DFT results

When CaNaO4Sb(110) surface (space group Pbcn, no. 60) is calculated with DFT-r2SCAN, the surface energy γ is 0.77 J m⁻².
When cesium copper vanadium sulfide (CsCu2VS4) (space group Ama2, no. 40) is calculated with r²SCAN+rVV10, the formation energy from the elements is -1.00 eV per atom.